Calculated properties

[ωB97X-D3(BJ)] gaseous Y(SH)⁻, doublet, anion of: (sulfanyl)yttrium: E_ZPE = 0.202 eV
[ωB97X-D3(BJ)] gaseous PPhCl2⁻, doublet, anion of: dichloro(phenyl)phosphine: E_ZPE = 2.534 eV
[ωB97X-D3(BJ)] gaseous Hacac, name: acetylacetone (enol): E_ZPE = 3.366 eV
[ωB97X-D3(BJ)] gaseous Cu(CNMe)⁻, singlet, in loosely held pieces, anion of: (methyl isocyanide)copper: E_ZPE = 1.244 eV, lowest harmonic wavenumber ν̃_min = 43 cm-1, highest harmonic frequency ω_max = 3194 cm-1
[ωB97X-D3(BJ)] gaseous Ta(NtBu)⁻, triplet, anion of: (tert-butylimido)tantalum: E_ZPE = 3.416 eV
[ωB97X-D3(BJ)] gaseous Ru(OMe)2⁻, quartet, anion of: dimethoxoruthenium: E_ZPE = 2.191 eV
[ωB97X-D3(BJ)] gaseous Ir(iPr-amd)(CO)2⁺, doublet, cation of: dicarbonyl(N,N'-diisopropylacetamidinato)iridium: E_ZPE = 7.156 eV
[ωB97X-D3(BJ)] gaseous CF2⁻, doublet, anion of: difluorocarbene: E_ZPE = 0.133 eV